Computed values

formula	symmetry	case	theory	remark	result	measured
As4 Ga1 In4 P1	I4mm, no. 107	uniaxial strain ∥ [100]: -3%	PET-OMat-S (machine-learned potential)	-	volume 22.7 Å³ per atom	-
Au3 Bi2 Sb1	P3m1, no. 156	-	PET-OMAD-S (machine-learned potential)	-	formation energy 0.25 eV per atom	-
Cd2 S3 Zn1	P3m1, no. 156	-	GW (G₀W₀@PBE)	-	computed smallest direct gap 1.885 eV	-
O4 P1 Ta1	Cmmm, no. 65	-	GGA-PBE	-	formation energy -1.82 eV per atom	-
Ti6Co8Ni8Ge7	Fm-3m	-	GGA-PBE	-	net magnetic moment 0.00 μB per atom	-
Al2 Se1 Te1	-	two-dimensional (2D) nanosheet	LDA	-	electron affinity 3.84 eV	-
trigonal GST147	-	-	GGA-PBEsol	doubtful: the gap is so narrow that the bands may be crossed or inverted	computed band gap 0.08 eV	GeSb4Te7 (amorphous): optical gap = 0.5 eV (film, optical transmission)
Al1 As6 Ga5	Cm, no. 8	-	SevenNet-0 (machine-learned potential)	-	lowest optical phonon at the zone centre (negative if imaginary) 58.32 cm⁻¹	-
LaSb2FeO6	R3	-	PET-OMat-S (machine-learned potential)	doubtful: it relaxed to a cell whose proportions differ from the given one's by over 8%	lowest optical phonon at the zone centre (negative if imaginary) 41.27 cm⁻¹	-
zinc-blende ZnS	-	+1.5% shear deformation between [001] and [110]	GW (G₀W₀@PBE)	-	computed smallest direct gap 3.350 eV	unstrained ZnS (β, F-43m): band gap = 3.6 eV (0 K)
Mg1 O3 Zn2	Cm, no. 8	uniaxial strain ∥ [010]: +2%, transverse dimensions constant	rigid-ion Morse (force field)	-	energy relative to the unstrained cell 2.804 meV/atom; uniaxial stress, positive in tension 3.784 GPa	-
Ta4Ti2N3	C2/m	-	GGA-PBEsol	-	density 12.55 g/cm³; mean distance to the nearest neighbour 2.108 Å; lattice constant a 5.173 Å; lattice constant b 9.103 Å; lattice constant c 4.845 Å; β of the conventional cell 91.69 °	-
Cd1 Se1 Te1 Zn1	P3m1, no. 156	(0001) in-plane biaxial strain of +0.5%	Stillinger-Weber (force field)	-	energy relative to the unstrained cell 0.419 meV/atom; mean in-plane stress, positive in tension 0.480 GPa	-
O3 Se1 Sn2	R3̄m, no. 166	-	r²SCAN	-	elastic constant C33 172.6 GPa; elastic constant C44 50.70 GPa; Poisson's ratio (Hill average) 0.262; longitudinal speed of sound in a polycrystal 5.001 km/s; transverse speed of sound in a polycrystal 2.841 km/s; elastic Debye temperature 365.0 K	-
Al1 Ga3 O6	Cm, no. 8	uniaxial strain ∥ [010]: +2%	GGA-PBEsol	-	longest distance from Al to its first shell of neighbours 1.810 Å; mean transverse strain -0.549 %	-
Ga3 In1 O6	R3, no. 146	+2.4% biaxial (0001) strain at constant perpendicular cell length	PET-OMat-S (machine-learned potential)	-	energy relative to the unstrained cell 16.90 meV/atom; mean in-plane stress, positive in tension 9.872 GPa	-
O8 Si3 Zr1	Fmm2, no. 42	(100) in-plane biaxial strain of +1.5%	r²SCAN	-	lattice constant a 5.365 Å; lattice constant b 13.12 Å; lattice constant c 14.16 Å; density 2.022 g/cm³; mean distance to the nearest neighbour 1.644 Å; shortest distance from Si to its first shell of neighbours 1.612 Å	-
Al4 As1 P2 Sb1	Pmm2, no. 25	uniaxial strain ∥ [100]: +1.5%	PBE0@PBE	-	computed smallest direct gap 2.084 eV	-
Mo1 Te4 V1	P6̄m2, no. 187	(0001) in-plane biaxial strain of +0.75%	r²SCAN	-	net magnetic moment 0.17 μB per atom	-
Al1 Ga4 P5	Imm2, no. 44	-	revPBE+D3(BJ)	-	computed smallest direct gap 1.852 eV	-
Br1 Cu1 Te2	-	two-dimensional (2D) nanosheet, lattice fixed to that of CuTe₂Cl	revPBE+D3(BJ)	-	electron affinity 3.95 eV	-
LaBiAl2O6	Imm2	-	GGA-PBEsol	-	volume 10.9 Å³ per atom	-
rock-salt AgCl	Fm-3m	-	revPBE	-	bulk modulus 33 GPa	bulk modulus = 44.5 GPa (single crystal, 260 K, from single-crystal elastic constants)
C1 Ge1 Si6	R3, no. 146	(0001) in-plane biaxial strain of -2%	GFN1-xTB (tight binding)	-	volume 17.3 Å³ per atom	-